The reaction Si2H6(g) → SiH3* + SiH3* (dissociative adsorption) at the two atoms of one dimer (bare Ge and bare Ge) on Ge₀.₈₇₅Sn₀.₁₂₅(001)-(2×1) with H background coverage around the reaction site, fully strained to Ge (−1.9%) (cell cross-section 2.56 nm² parallel to the surface) was studied in rev-vdW-DF2//r²SCAN+rVV10 (remark: r2SCAN+rVV10 missed its lab check on barriers; one random arrangement of the alloy), where its surface reaction barrier from the adsorbed reactant, E_act equals 0.43 eV, its transition state energy with respect to the isolated reactants equals 0.05 eV, its reverse barrier equals 1.66 eV and its overall energy barrier (largest rise from any state to a later one) equals 0.43 eV.
Within RPBE//r²SCAN+rVV10, the ligand transfer F* + HBr → Br* + HF, which hands Br to a top Si atom (originally bonded to 3 O and 1 F) on amorphous SiO2 with 4.1 F per nm² (1.45 nm² cell) (remark: r2SCAN+rVV10 missed its lab check on barriers; one patch of a glass that a learned potential made; the surface is metastable, as it has a lower form) is found to have a forward activation barrier starting from the adsorbed reactant of 1.64 eV, a TS energy relative to separated reactants of 1.88 eV, a reverse barrier from the adsorbed products of 1.26 eV and a max_(i<j) (Ej − Ei) along the reaction path, including desorption of 1.88 eV.
The etch step (*Ge)SiCl3 + *Si-Cl → *Ge-*Si + SiCl4(g), where the two that stay were already bonded before the step (SiCl4 leaving, with a neighbour's Cl; once the site has reacted with 2 Cl2; Ge in place of two of the site's Si neighbours) on (2×1) Si(100) with Cl on every dimer atom, one each (simulation cell with a 1.18 nm² cross-section parallel to the surface) was studied in HSE06-D3(BJ)//r²SCAN+rVV10 (remark: r2SCAN+rVV10 missed its lab check on barriers; includes the strain of a crowded layer), where its energy barrier equals 0.46 eV, its reverse barrier from the adsorbed products equals 1.15 eV and its max_(i<j) (Ej − Ei) along the reaction path, including desorption equals 0.46 eV.
Within ωB97M-V//r²SCAN+rVV10, the ligand transfer F* + GaCl3 → Cl* + GaFCl2, which hands Cl to a top Li atom (originally bonded to 5 F) on LiF(100) (1.18 nm² cell) (remark: r2SCAN+rVV10 missed its lab check on barriers; no saddle was found; the product has a lower form) is found to have a forward activation barrier starting from the adsorbed reactant of 3.56 eV.
Within r²SCAN+rVV10, the etch step SF6(g) → 2 F (each on 1 Ti) + SF4 (on 1 Ti), where the SF4 is held only through its F, with no bond from its S to the surface (SF6 breaking its S-F bond) on clean TiC(100) slab (simulation cell with a 1.21 nm² cross-section parallel to the surface) (remark: not checked against measurements; a lower path may exist) is found to have a forward activation barrier starting from the adsorbed reactant of 0.34 eV, a TS energy relative to separated reactants of 0.04 eV, a reverse barrier of 2.83 eV and an overall barrier (largest rise from any state to a later one) of 0.34 eV.
The reaction O-AlMe2* + N2O → O-AlMe(OMe)* + N2 (oxidant's insertion; following O-H* + AlMe3 → O-AlMe2* + CH4; the grafted Al is bonded to one O and one OH of the surface) on hydroxylated α-Al2O3(0001), with 15.3 bridging OH per nm² (1.37 nm² cell) was studied in HSE06-D3(BJ)//r²SCAN+rVV10 (remark: not checked against measurements), where its surface reaction barrier from the adsorbed reactant, E_act equals 1.89 eV, its transition state energy with respect to the isolated reactants equals 1.53 eV, its reverse barrier from the adsorbed products equals 5.03 eV and its ΔE‡_overall, largest rise from any state to a subsequent one, desorption step included equals 1.89 eV.
Within r²SCAN+rVV10, the reaction PH3(g) + Cl* → PH2* + HCl(g) (exchange with a surface group; the molecule's H atom bonds to the surface group's Cl atom, and the rest of the molecule stays on the surface) at a surface Ga atom on otherwise clean GaAs(001)-c(4×4)α (a neighbouring As bears H, the dimer is the middle one of its block, 1.28 nm² cell) (remark: not checked against measurements; the barrier may be largely the molecule's release from another site) is found to have a surface reaction barrier from the adsorbed reactant, E_act of 1.68 eV, a transition state energy with respect to the isolated reactants of 0.84 eV and a reverse barrier from the adsorbed products of 0.06 eV.
The ligand transfer F* + HI → I* + HF, which hands I to a top Hf atom (originally bonded to 6 F) on non-crystalline HfF₄ (simulation cell with a 1.39 nm² cross-section parallel to the surface) was studied in HSE06-D3(BJ)//r²SCAN+rVV10 (remark: r2SCAN+rVV10 missed its lab check on barriers; one site of one small amorphous model), where its forward activation barrier starting from the adsorbed reactant equals 0.60 eV, its TS energy relative to separated reactants equals 0.12 eV, its reverse barrier from the adsorbed products equals 0.32 eV and its max_(i<j) (Ej − Ei) along the reaction path, including desorption equals 0.63 eV.
Within HSE06-D3(BJ)//r²SCAN+rVV10, the reaction Pb (adatom) + Si (top layer) → Pb (top layer) + Si (adatom) (an adatom's exchange into the top layer) on clean strained Si(001)-(2×1), ε∥ = +1.5% (cell cross-section 2.44 nm² parallel to the surface) (remark: not checked against measurements; a bare dimer is flat rather than buckled in some state; a structure isn't fully relaxed; its electronic state is in doubt; on this stretched face a flat dimer may be lower) is found to have an activation energy Ea of 1.95 eV and a reverse barrier of 1.52 eV.
The etch step SF6(g) → 3 F (each on 1 Ta) + SF3 (near the surface, with no covalent bond to it), where the SF3 is held as a cation (SF6 breaking its S-F bond) on Ta-terminated θ-TaN(0001) slab, bare (simulation cell with a 0.89 nm² cross-section parallel to the surface) was studied in r²SCAN+rVV10 (remark: not checked against measurements; the surface is metastable, as it has a lower form), where its forward activation barrier starting from the adsorbed reactant equals 0.12 eV, its reverse barrier equals 5.09 eV and its overall barrier (largest rise from any state to a later one) equals 0.12 eV.
The reaction OH* + H2S → SH* + H2O (surface group's replacement) on hydroxylated bixbyite In2O3(111), with 3.4 bridging OH per nm² (1.78 nm² cell) was studied in r²SCAN+rVV10 (remark: not checked against measurements; a barrierless path may exist; the product isn't quite the equation's; the saddle may be that of another motion), where its forward barrier from an intermediate state equals 0.15 eV, its transition state energy with respect to the isolated reactants equals -0.57 eV, its barrier for the back reaction out of an intermediate equals 0.59 eV and its ΔE‡_overall, largest rise from any state to a subsequent one, desorption step included equals 0.57 eV.
The reaction Ga(CH3)3(g) + H* → Ga(CH3)2* + CH4(g) (exchange with a surface group; the molecule's C atom bonds to the surface group's H atom, and the rest of the molecule stays on the surface) at a surface N adatom on H-covered GaN(0001)-(2×2) surface with N adatoms (cell cross-section 1.05 nm² parallel to the surface) was studied in rev-vdW-DF2//r²SCAN+rVV10 (remark: not checked against measurements; a lower path may exist), where its surface reaction barrier from the adsorbed reactant, E_act equals 0.99 eV and its ΔE‡_overall, largest rise from any state to a subsequent one, desorption step included equals 0.99 eV.